DFT results

| crystal | space group | theory | remark | E_form [eV atom⁻¹] |
|---|---|---|---|---|
| YAg2Al2 | I4/mmm | GAM | doubtful: it relaxed to a cell whose proportions differ from the given one's by over 8% | 0.11 |
| tetragonal AsSeU | I4/mmm, #139 | HSE06 | - | -1.49 |
| GaNi2Al | Fm-3m | PBEsol | - | -0.56 |
| monoclinic MnFe3N4 (manganese iron nitride) | Pc, #7 | MACE-MPA-0 (machine-learned potential) | - | -0.13 |
| GaAl3P3As | R3m | r2SCAN | - | -0.66 |
| tetragonal intermetallic Y2HfIr3 | P4/mmm, #123 | LAK | - | -1.03 |
| monoclinic NaO5PTi | C2/c, #15 | LDA | doubtful: it includes the strain energy of another functional's geometry | -3.01 |
| orthorhombic Ge3Si3Sn2 | Amm2, #38 | HSE06 | doubtful: it includes the strain energy of another functional's geometry | 0.11 |